Simulation summary

Task: estimate the r²SCAN result for a Ga atom occupying a B lattice site in orthorhombic Mo₅B₂P (space group Fmmm) (site fraction 1/8).
Answer: density of states within about 0.4 eV of the Fermi energy 0.628 states/eV per atom

Task: estimate the r²SCAN result for a neutral vacancy on the Eu sublattice in hexagonal europium silver phosphide EuAgP (space group P6₃/mmc) (calculated in a cell of 24 atoms) (remark: doubtful).
Answer: density of states within about 0.4 eV of the Fermi energy 2.073 states/eV per atom

Task: estimate the HSE result for Ta substituting for Nb (site 1 of 2) in Nb4B2SnAs (space group P-6m2) (1 in 16).
Answer: density of states within about 0.4 eV of the Fermi energy 0.281 states/eV per atom

Task: estimate the vdW-DF3-opt2 result for tetragonal Ni₄PdGa₃ intermetallic (space group P4/mmm).
Answer: density of states within about 0.4 eV of the Fermi energy 0.434 states/eV per atom

Task: estimate the DFT-LDA result for cubic ZrCuIn intermetallic (space group F-43m).
Answer: density of states within about 0.4 eV of the Fermi energy 0.306 states/eV per atom

Q: What does r²SCAN give for a neutral W vacancy (site 2 of 2) in TaW4N5 (space group P-6m2) (40-atom cell)?
A: The density of states within about 0.4 eV of the Fermi energy is 0.379 states/eV per atom.

Q: What does v2-sregTM give for monoclinic WMo₈Pt₃ intermetallic (space group P2/m)?
A: The density of states within about 0.4 eV of the Fermi energy is 0.844 states/eV per atom.

Q: What does GGA-PBEsol give for tetragonal Cu₃SbSe₄ (space group I-42m)?
A: The density of states within about 0.4 eV of the Fermi energy is 0.391 states/eV per atom.

Task: estimate the HSE result for K2AuBr4 (space group P4/mmm).
Answer: density of states within about 0.4 eV of the Fermi energy 0.291 states/eV per atom

Task: estimate the GGA-PBEsol result for HfPt6Ga (space group P4/mmm).
Answer: density of states within about 0.4 eV of the Fermi energy 0.471 states/eV per atom

Q: What does LDA (VWN) give for cubic Ta (space group Fd-3m)?
A: The density of states within about 0.4 eV of the Fermi energy is 1.074 states/eV per atom.

Q: What does r²SCAN give for C substituting for P in Ti2PBi (space group P63/mmc) (1 in 8)?
A: The density of states within about 0.4 eV of the Fermi energy is 0.566 states/eV per atom.

Q: What does GGA-PBEsol give for Sn substituting for Co (12-fold site) in Co2Al5 (space group P63/mmc) (1 in 8)?
A: The density of states within about 0.4 eV of the Fermi energy is 0.387 states/eV per atom.

Task: estimate the HSE result for orthorhombic titanium vanadium carbide Ti₃VC₃ (space group Cmcm).
Answer: density of states within about 0.4 eV of the Fermi energy 0.332 states/eV per atom

Task: estimate the HSE result for neutral Ar in an interstitial position in cubic rhodium phosphide RhP₃ (space group Im-3) (calculated in a cell of 32 atoms).
Answer: density of states within about 0.4 eV of the Fermi energy 0.095 states/eV per atom

Q: What does GGA-PBEsol give for hexagonal VNiGa intermetallic (space group P-6m2)?
A: The density of states within about 0.4 eV of the Fermi energy is 1.001 states/eV per atom.